DFT results

According to HSE06, the point defect Si<sub>P</sub> in AsIn<sub>4</sub>N<sub>2</sub>P in P-42m (substitution level 1/4) (remark: doubtful: it includes the strain energy of another functional's geometry) has a substitution energy of 2.10 eV.
At the PBEsol level, the point defect Se<sub>S</sub> in GaMo<sub>4</sub>S<sub>4</sub>Te<sub>4</sub> in I-4m2 (substitution level 1/8) shows a substitution energy of 0.35 eV.
According to PBEsol, As substituting for N (site 5 of 7) in Ti7VCN7 in R3m (14.3% As) has a density of electronic states g(E) within roughly 0.4 eV on either side of the Fermi level of 0.501 states/eV per atom.
At the OFR2 level, the point defect Ir<sub>Pt</sub><sup>×</sup> (next to 2 Ir and 10 Pt) in IrPt<sub>7</sub> in Fm-3m (32 atoms per supercell) shows a density of electronic states g(E) within roughly 0.4 eV on either side of the Fermi level of 1.485 states/eV per atom.
According to HISS, the point defect Se<sub>i</sub><sup>×</sup> in Al<sub>2</sub>MgSe<sub>4</sub> in I-4 (56 atoms per supercell) has a calculated largest gap near E<sub>F</sub> of 3.645 eV and a calculated energy gap between occupied and unoccupied states of 3.645 eV.
According to r²SCAN, the point defect Ni<sub>Y</sub><sup>×</sup> in NiO<sub>3</sub>Y in R-3c (40 atoms per supercell) has a density of electronic states g(E) within roughly 0.4 eV on either side of the Fermi level of 0.221 states/eV per atom and a highest spin magnetic moment among all atomic sites of 1.732 μB.
At the r²SCAN+D3(BJ) level, CaIn2Bi in P4/mmm shows a density of electronic states g(E) within roughly 0.4 eV on either side of the Fermi level of 0.420 states/eV per atom.
According to PBEsol, the (10-10) surface of Rh2Co in P-3m1 (9.1 Å film) has a calculated E<sub>g</sub> of 0.00 eV.